Calculated properties

Formula; Space group; System; Functional; Remark; Result
Zr4Ta2C5; No. 12; -; PBEsol; -; formation energy -0.89 eV per atom
YSiO; No. 166; (11-20) face, 5.6 Å film; HSE06; -; calculated smallest direct gap 0.418 eV
Sn2PtS5Se; Cm; -; rVV10; doubtful; mean electron effective mass 0.80 electron masses
AgAu2InSb2; No. 115; V_In⁰ center, 24-atom cell; GAM; -; density of states within about 0.4 eV of the Fermi level 0.381 states/eV per atom
RaCd2P2; No. 164; (11-20) face, 8.8 Å film; r2SCAN+SOC; doubtful: it includes the strain energy of another functional's geometry; surface energy 0.61 J/m²
GeSi3; P3m1; B substituting for Si (site 3 of 6), 1 in 24; HSE06; doubtful: the k-mesh, or the interpolation on it, may be too coarse; calculated widest gap near the Fermi level 0.772 eV
Ti5TaAl6; Cmmm; neutral Ti vacancy (next to 8 Al, 1 Ta and 3 Ti), 36-atom cell; v2-sregTM; -; density of states within about 0.4 eV of the Fermi level 0.799 states/eV per atom
Fe8N; No. 139; (101) face, 16.5 Å film; HISS; doubtful: this k-mesh is coarse for a metal; work function 4.49 eV
Pb3Cd3S5Se; P1; -; LDA; -; "calculated widest gap near the Fermi level 0.632 eV; calculated gap between filled and empty levels 0.632 eV"
CsRbO; No. 160; -; r2SCAN; doubtful: it relaxed to a cell whose proportions differ from the given one's by over 8%; calculated smallest direct gap 1.704 eV
CaCu9Cd2; -; (100)-cut slab, about 8 Å thick, with Zn for the outermost Cd; r2SCAN; -; work function 4.47 eV
SrRuFeO6; P312; (11-20) surface, 10.1 Å film; PBEsol; doubtful: the cell isn't fully relaxed; largest spin moment on one atom 2.299 μB